Calculated properties

| Compound | Space group | System | Functional | Result |
|---|---|---|---|---|
| TaCuGe2 | P4/nmm | - | DFT-r2SCAN | density 10.74 g/cm³; energy above competing phases 24 meV/atom; cohesive energy 5.04 eV/atom; states at Fermi level 0.23 per eV per atom |
| Pt2Sn | I4/mmm | - | DFT-r2SCAN | density 14.61 g/cm³; energy above competing phases 58 meV/atom; cohesive energy 5.28 eV/atom; states at Fermi level 0.33 per eV per atom |
| TcCo5Al2 | I4/mmm | - | DFT-r2SCAN | density 7.82 g/cm³; energy above competing phases 108 meV/atom; cohesive energy 4.81 eV/atom; states at Fermi level 0.43 per eV per atom |
| K2SrSnTe4 | P21212 | - | r²SCAN+rVV10 | density 4.49 g/cm³; energy above competing phases 16 meV/atom; cohesive energy 3.26 eV/atom |
| Ba3PdAs2 | Pnma | - | r²SCAN+rVV10 | density 5.91 g/cm³; energy above competing phases 2 meV/atom; cohesive energy 4.07 eV/atom |
| Ca2ZnGa3 | Cm | - | DFT-r2SCAN | density 4.73 g/cm³; energy above competing phases 0 meV/atom; cohesive energy 2.91 eV/atom; states at Fermi level 0.31 per eV per atom |
| CrZn16Sn15Sb16As16 | P1 | - | r²SCAN+rVV10 | density 5.66 g/cm³; energy above competing phases 34 meV/atom; cohesive energy 2.89 eV/atom; states at Fermi level 0.00 per eV per atom |
| Y3Co4B4N3 | I4/mmm | - | DFT-r2SCAN | density 6.47 g/cm³; energy above competing phases 34 meV/atom; cohesive energy 6.02 eV/atom; states at Fermi level 0.22 per eV per atom |
| CaYBiS4 | P2/m | - | r²SCAN+rVV10 | density 4.36 g/cm³; energy above competing phases 47 meV/atom; cohesive energy 4.75 eV/atom |
| Y6Se3S2 | R-3m | - | DFT-r2SCAN | density 5.22 g/cm³; energy above competing phases 14 meV/atom; cohesive energy 5.39 eV/atom; states at Fermi level 0.45 per eV per atom |
| (H3O)2HfF6 | P-1 | no spin | r²SCAN+rVV10 | density 3.61 g/cm³; cohesive energy 4.37 eV/atom |
| Nb8Rh | I4/mmm | - | DFT-r2SCAN | density 8.95 g/cm³; energy above competing phases -8 meV/atom; cohesive energy 6.48 eV/atom; states at Fermi level 0.78 per eV per atom |
| NaPb7Sn8Te16 | Cm | no spin | HSEsol | density 7.24 g/cm³ |
| In6IrO12 | R-3 | - | DFT-r2SCAN | density 7.66 g/cm³; energy above competing phases 22 meV/atom; cohesive energy 4.52 eV/atom |
| Sr4Hf3O10 | I4/mmm | - | DFT-r2SCAN | density 7.05 g/cm³; energy above competing phases 30 meV/atom; cohesive energy 6.76 eV/atom |
| Ba3BiCr4(PO4)8 | P1 | - | r²SCAN+U | density 4.18 g/cm³; energy above competing phases 22 meV/atom |